Simulation summary

one In atom on free-standing monolayer 1T-HfSe2 with two Se vacancies, one in each face and as close as they can be; RPBE on r²SCAN+rVV10 geometries (remark: the same calculation in r2SCAN+rVV10 missed its lab check; may not be converged; the empty opening is metastable); energy relative to the free atom (at the transition state for passing through): -0.50 eV; energy relative to an adatom on the pristine sheet (at the transition state for passing through): 1.20 eV
gaseous IrMe3, name: trimethyliridium; B2GP-PLYP-D3(BJ)//ωB97X-D3(BJ) (remark: not checked against measurements); vertical ionization energy: 7.57 eV; adiabatic ionization energy: 7.53 eV; adiabatic electron affinity: 0.41 eV; anion vertical detachment energy: 1.73 eV
gaseous Rh(OH), name: hydroxorhodium; B2GP-PLYP-D3(BJ)//ωB97X-D3(BJ) (remark: the singlet is spin-contaminated, so the true gap is probably about twice this); electronic energy of the singlet relative to the triplet: 0.30 eV
nitrided SiO2 layer on (001)-oriented Si, Si atom (bonded to 1 N at 1.71 Å, 1 H at 1.81 Å and 2 Si at 2.32 to 2.37 Å; 2.0 Å from the defect's centre; 1.3 Å into the Si from the interface) at a regular Si-Si bond with added F (charge +1; 1.2 Å into the Si from the interface) in a stack; HSE06 ΔSCF (remark: atoms' shifts narrowly missed their lab check; one small model of the interface; the frozen core made Si's shifts 12% too large in test molecules); core-level Si 2p binding-energy shift (relative to the mean line inside the Si without the defect): 2.14 eV
first intermediate in the aqueous cleavage of the Si-N bond of Si(NHSiH3)2(NH2)-NH2 (a cluster model of silicon nitride) by acid hydrolysis with H3O⁺, 3 further explicit waters, etchant at 1 mol/L, associative path; at this point: adduct; B3LYP-D4/C-PCM; Si-N distance (bond to the leaving group): 1.737 Å; Si-O distance (new bond): 1.907 Å; angle between the new bond and the bond to the leaving group: 88 degrees
aqueous cleavage of the Si-C bond of Si(OH)3-CH=CH2 (a cluster model of a low-k film, as made or after a plasma) by water, neat H₂O, 3 added explicit H₂O, direct route other than the lowest-lying one located, no intermediate adduct; PBE0-D3(BJ)/SMD//B3LYP-D4 (remark: this method missed its lab check); Gibbs energy barrier at 25 °C (largest rise from the reactants or any minimum reached first): 157.3 kJ/mol
single interstitial Ir atom in a-HfO2, net charge +2, mean of per-cell minimum-energy sites; r2SCAN (remark: this method missed its lab check; a learned potential made the glass); distance from Ir to its nearest atom: 1.97 Å
bare TiN(100), MoCl5 adsorbed on a full inhibitor layer of thiophene (bound by thiophene → C4H3S* + ½ H2; 3.9 per nm²), 1.78 nm² cell, gas at 10 Pa; transition-state theory on r²SCAN+rVV10 (remark: not checked against measurements; with estimated vibrations); log10 of the equilibrium fractional coverage by the intact molecule, ignoring reactions (400 °C): 0.0
dried amorphous SiO2, with strained, exposed Si and 1.4 free OH per nm², O atom (in C3H7O; bonded to C, and to Si of the surface; accepting an H bond from O) of reacted iPrOH (split into C3H7O (on Si) and H (on O)), coverage 0.69 per nm²; PBEsol ΔSCF on r²SCAN+rVV10 geometries (remark: not checked against measurements; one small patch, and a learned potential made the glass; the surface is metastable, as it has a lower form; other products may be lower); core-level O 1s binding-energy shift (relative to O bonded to H and C in gaseous iPrOH): -0.25 eV
bond-breaking step HCOOH* → HCOO* + hydrogen adatom on rhodium (111) with a preadsorbed CH3C density of 4.0 nm⁻², in-plane cell area 1.01 nm²; RPBE//rev-vdW-DF2; activation barrier from the adsorbed reactant: 0.31 eV; reverse activation barrier from the separately adsorbed products: 0.67 eV; energy of the transition state less that on the clean surface, both relative to the gas: -0.01 eV
interstitial O in the Ru(0001) subsurface, adsorbate density 5.2 O nm⁻² (3/cell), lowest-energy subsurface position of the weakest-bound atom for depths down to 2.15 Å, remaining adsorbates on the surface; BEEF-vdW on rescaled rev-vdW-DF2 geometries (remark: the same calculation in rev-vdW-DF2 missed its lab check on pure metals); energy relative to O on the surface: 3.07 eV
the reaction SiH4* → SiH3* + H* on Mo(110) precovered with 8.9 Cl per nm², 1.12 nm² cell; RPBE//rev-vdW-DF2 (remark: not checked against measurements; an adsorbed state may be short-lived; it may split as it lands; the layer rearranges into a higher form than its reference, and a lower one may exist); reaction energy (each species adsorbed separately): 1.11 eV
C (Fd-3m), Ce on C's site; DD-RSH-CAM (remark: not converged with the cell's size; not checked against measurements); zero phonon line (electron capture at charge +1): 4.08 eV; relaxation energy (electron capture at charge +1): 0.47 eV; mean phonon energy (electron capture at charge +1): 67 meV; lower bound on the Huang Rhys factor (electron capture at charge +1): 7.0; classical barrier to nonradiative capture (electron capture at charge +1): 6.94 eV; emission peak if radiative (electron capture at charge +1): 3.61 eV
amorphous In-Ga-Zn oxide (In:Ga:Zn = 2:1:1), O atom (bonded to 3 In; 3.73 Å from the defect) at interstitial H (charge -1; as a hydroxyl; nearest metals Zn at 2.1 Å, Zn at 2.3 Å, Ga at 2.3 Å, In at 2.7 Å and In at 3.0 Å); LAK on r²SCAN geometries (remark: such values missed their lab check; a learned potential made the glass; it may ionize in a larger cell; metals trap two of the electrons, and in HSE06 such forms are almost never as stable as charge +1); quadrupole coupling C_Q of ¹⁷O: 3.77 MHz
Mo-O bond breaking by F⁻(aq) in MoO3 modeled as a MoO2(OH)-OMoO2OH cluster, 3 added explicit waters, c(etchant) = 1 mol/L, via initial addition of the new group to the metal; ωB97M-V/SMD//B3LYP-D4 (remark: this method missed its lab check; the change with temperature is unreliable; the vibrations don't confirm a saddle; the metal has fewer neighbors than in many solids, so may react far more easily than its film; the metal may hold too few waters; ωB97M-V's barriers on metals are below measured ones; forms with a further bridge, which can be much lower, were left out); Gibbs energy barrier at 80 °C (largest rise from the reactants or any minimum reached first): 28.6 kJ/mol; log10 of the Eyring rate per bond in s⁻¹ (80 °C, 1 mol/L of etchant): 8.6
polar o-Hf0.5Zr0.5O2 with 6.25% of the cations replaced by Gd and 1.56% of the O sites left vacant as compensation, Hf15Zr15Gd2O63 SQS (one configuration), (111) film strained biaxially by +1%, collective polarization reversal, anions crossing the cation planes, Pbcm-mediated; PBEsol (remark: not checked against measurements); switching barrier: 150.4 meV per formula unit; energy of the reversed state relative to the start, with the dopants left in place: 0.5 meV per formula unit; spontaneous polarization (half the charge switched along c): 67.4 μC/cm²
aqueous cleavage of the Si-O bond of Si(OH)2-O in the ring Si(OH)2O(Si(OH)2O) (a cluster model of strained SiO2) by water (helped by H3PO4), plus 3 explicit H2O, etchant conc. 1 M, proceeding associatively; r²SCAN-D4/SMD//B3LYP-D4 (remark: this method missed its lab check); Gibbs energy of the reactant complex relative to the separated reactants (25 °C): 10.9 kJ/mol; Gibbs energy of the first transition state relative to the separated reactants (Si-O forms, 25 °C): 20.6 kJ/mol; Gibbs energy of the first intermediate relative to the separated reactants (adduct, 25 °C): 1.0 kJ/mol; Gibbs energy of the second intermediate relative to the separated reactants (adduct, 25 °C): 8.4 kJ/mol; Gibbs energy of the product complex relative to the separated reactants (25 °C): -76.1 kJ/mol
Zn_i in Si-rich a-SiN:H with 13 at.% H, net charge +1, mean of per-cell minimum-energy sites; r2SCAN (remark: the glass is a bond-switching model); net spin moment: 1 μB
β-Si3N4(0001) surface bearing 6.0 NH2 and 6.0 NH per nm², with 0.7 HCl per nm² adsorbed, surface area of 1.50 nm² per cell; RPBE//r²SCAN+rVV10; shift of the vacuum level from the unmodified surface (against the potential deep in the slab): 0.82 eV
(312) twin interface in NiSi (MnP type); RPBE (remark: not checked against measurements; a lower structure may exist); grain boundary energy: 0.951 J/m²
gas-phase reaction Ti(iPr)(OMe)3 → TiH(OMe)3 + propene; ωB97M-V//PBE0-D3(BJ) (remark: not checked against measurements); activation enthalpy at 298 K (one step): 147.4 kJ/mol; Gibbs energy of activation at 298 K and 1 bar (one step): 153 kJ/mol; Gibbs energy of activation at 500 K and 1 bar (one step): 155 kJ/mol; Gibbs energy of activation at 700 K and 1 bar (one step): 156 kJ/mol
O on As's site with added H near the interface of Al2O3 on As-terminated In0.5Ga0.5As(001), 4.4 Å into the In0.5Ga0.5As from its upper (001) interface with Al2O3, arsenic-terminated (interface 1); HISS (remark: one site in one model; includes a wider rearrangement of the stack; not checked against measurements); binding energy (positive if bound) relative to a free H atom (Fermi level at the CBM of In0.5Ga0.5As): 2.57 eV
amorphous InGaZnO4 quenched at 3 K/ps, O atom (bonded to 2 Ga and 1 Zn at 1.83 to 1.97 Å), melt-quench model no. 8, without defects; r2SCAN (remark: such values missed their lab check; a learned potential made the glass); quadrupole coupling C_Q of ¹⁷O: 4.47 MHz; field-gradient asymmetry η: 0.47
surface decomposition of HN(CH3)2* to N(CH3)2* + H* on the Si termination of CoSi2(111); RPBE//rev-vdW-DF2 (remark: not checked against measurements); reaction energy (each species adsorbed separately): 0.15 eV
α-Al2O3, P replacing O (PO); r2SCAN; Bader charge of the P atom (defect charge +7): 3.90 e; Bader charge of the P atom (defect charge +5): 2.16 e; Bader charge of the P atom (defect charge +4): 1.50 e; Bader charge of the P atom (defect charge +3): 0.67 e; Bader charge of the P atom (defect charge +1): -0.96 e; Bader charge of the P atom (defect charge 0): -1.65 e
H3O⁺-assisted cleavage of the Si–N bond of SiF3-N(SiH3)2 (a Si3N4 model cluster) by HF in water, extra explicit H2O: 3, etchant: 1 mol/L, preassociated, mechanism: associative; r²SCAN-D4/SMD//B3LYP-D4 (remark: this method missed its lab check); Gibbs energy of the product complex relative to the separated reactants (25 °C): -34.5 kJ/mol
dissociation of adsorbed AlH(CH3)2 into adsorbed AlH(CH3) and CH3 on mixed Al/Sc-terminated Al3Sc(111) precovered with 16.4 aluminum atoms per nm², in-plane cell area 1.16 nm²; r²SCAN+rVV10//rev-vdW-DF2 (remark: the same calculation in rev-vdW-DF2 missed its lab check on clean surfaces' barriers; the surface itself rearranges; an adsorbed state may be short-lived; counts from the reactant's rearranged layer); reverse activation barrier from the separately adsorbed products: 0.16 eV
[Cu(C4H13N3)(H2O)2]2+ (solvent: water), square pyramidal, doublet, ligand bound by 3 amine N; ligand, in any protonation state: diethylenetriamine; ωB97M-V/SMD//B3LYP-D4 with no outer waters; HOMO energy: -9.667 eV; LUMO energy (may be a diffuse state): -0.484 eV; continuum solvation energy: -814.0 kJ/mol; dipole moment (about the center of mass): 5.54 D
interstitial C at the asymmetric 52.2° grain boundary (3 -4 0)/(2 -11 10) (Σ75) in bcc W, site ranked 17 of 135 from the most stable by a learned potential, 0.66 solute atoms per nm²; r2SCAN; shortest C-W distance: 2.02 Å; Bader charge of the C solute: -1.71 e; Voronoi volume of the C solute: 10.1 Å³
aqueous Ge-Si oxidation by CH3CO3H (SiGe cluster model: Ge(SiH3)(OH)2-SiH3), 3 extra explicit H2O, [etchant] = 1 M, multistep oxidation pathway; ωB97M-V/SMD//B3LYP-D4 (remark: this method missed its lab check); electronic energy of the reactant complex relative to the separated reactants: -45.4 kJ/mol; electronic energy of the first transition state relative to the separated reactants (Ge-O forms and 3 H transfers): 11.5 kJ/mol; electronic energy of the first intermediate relative to the separated reactants (adduct): -41.3 kJ/mol; electronic energy of the second transition state relative to the separated reactants (Si-O forms and Ge-O breaks): 8.9 kJ/mol; electronic energy of the second intermediate relative to the separated reactants (with the bond whole): -3.1 kJ/mol; electronic energy of the third transition state relative to the separated reactants (Ge-O forms, Ge-Si breaks, O-O breaks and 2 H transfers): 2.2 kJ/mol
gas-phase dissociative electron attachment e⁻ + TeMe(CF3) → Te(CF3) + CH3⁻; ωB97M-V//ωB97X-D3(BJ) (remark: not checked against measurements); thermochemical threshold energy at 0 K: 2.28 eV
the product complex of the gas-phase silylation Ru(Me-amd)2(CO)2 + SiH4 → Ru(Me-amd)(SiH3)(CO)2 + HMe-amd, singlet; HMe-amd: N,N'-dimethylacetamidine, Me-amd: N,N'-dimethylacetamidinate; ωB97X-D3(BJ); entropy at 298 K and 1 bar relative to the separated reactants: -161.2 J/(mol K); total Hirshfeld charge on the first reactant's atoms: 0.12 e